Calculated properties

Formula, Space group, System, measured, Functional, Result
Hf2 Ir1, Pnma, (010)-oriented surface, -, DFT-r2SCAN, surface energy 2.07 J/m²
RbCdGeAs2, P-1, -, -, r2SCAN+rVV10, bulk modulus 29 GPa
FeSi-type rhenium monosilicide, -, -, formation enthalpy = -42.6 kJ/mol (298 K), DFT-r2SCAN, energy of formation -0.29 eV per atom
Sc4HgS2, Cmcm, -, -, r2SCAN+rVV10, volume 20.0 Å³ per atom
La2 Ni2 Te1, P-6m2, -, -, r2SCAN+rVV10, bulk modulus 73 GPa
CuAu-ordered Ga2SbAs, P-4m2, -, -, r2SCAN with spin-orbit coupling, spin splitting at the valence edge in r2SCAN 0.000 meV; linear coefficient of the valence edge's spin splitting in r2SCAN 0.08 eV Å; share of Rashba's pattern in the valence edge's spins in r2SCAN 0.00 %; spin splitting at the conduction edge in r2SCAN 0.000 meV; linear coefficient of the conduction edge's spin splitting in r2SCAN 0.07 eV Å
Al2 As1 Bi1, I-42d, S on the Bi site, -, the study of a defect in HSE06 (with r2SCAN's lattice and size correction), "defect's donor level by HSE06, below the conduction-band bottom 0.11 eV; defect's acceptor level by HSE06, above the valence-band top 1.22 eV; defect's deepest level by HSE06, from the nearer band edge 0.11 eV"
Si4 W3, I4/mmm, (103)-oriented surface, -, DFT-r2SCAN, surface energy 2.57 J/m²